Simulation summary

With r2SCAN meta-GGA, we obtain for TmTl₇ in #229 a ρ of 11.72 g/cc, an E_compound − E_competing phases of 44 meV/atom and a N(EF) of 0.33 per eV per atom.
Calculations on Zr₅AlPb₃ in #193 with r2SCAN meta-GGA yield a magnetic moment per atom of 0.00 Bohr magnetons per atom.
With r2SCAN, harmonic, we obtain for CsCu2S2 in I4/mmm (element: Cu) a r2SCAN wavenumber of the lowest Γ-point optical phonon (negative when imaginary) of 67 1/cm, a highest q = 0 phonon frequency from the analytic part of the r2SCAN dynamical matrix of 291 1/cm, a lowest r2SCAN vibrational frequency among modes that double the unit cell (negative for an imaginary mode) of 45 1/cm, a largest imaginary phonon frequency (r2SCAN, given as negative, 0 if none) of 0 1/cm, an ω_max (r2SCAN) of 291 1/cm and an average phonon frequency (r2SCAN) of 149 1/cm.
With r2SCAN+rVV10, we obtain for SrMgGe in #62 a DOS effective mass of electrons mde of 0.53 m0, a m*e along the lightest axis of 0.12 m0, a m*e along the heaviest axis of 0.95 m0, an energy separation to the next conduction band at the CBM of 0.24 eV, a valence-band DOS effective mass of 0.61 m0 and a smallest principal effective mass of holes of 0.30 m0.
Calculations on SrTl2 in P63/mmc with r2SCAN+rVV10 yield a theoretical band gap of 0.00 eV.
Calculations on Ba2FeNbO6 in P4/mmm with r2SCAN meta-GGA yield a largest local moment of 3.82 μB, a Js of 0.00 T and an energy change from FM to the most stable non-FM ordering of -199 meV per magnetic atom.
With phonons alone in r2SCAN, at 300 K, we obtain for Ba2RhH4 in I4/mmm a r2SCAN electron mean free path at 300 K of 12.8 nm.
With r2SCAN meta-GGA, we obtain for SmCuZnAs₂ in #156 a volume of 20.0 A^3/atom.